formula, symmetry, theory, calculated offset of the lowest direct gap above the band gap from the TASK meta-GGA [eV]
Ba2 F7 Ga1, #12, TASK, 0.05
AgSO4, P-1, TASK, 0.11
MgZrN2, R-3m, TASK, 1.06
zinc rhodate, #227, TASK, 0.00
As1 Cd1 Rb1, #187, TASK, 0.09
F7 Hf1 Y1, #40, TASK, 0.00
RaBa3Nb2O9, P321, TASK, 0.02
diboron trioxide, #9, TASK, 0.09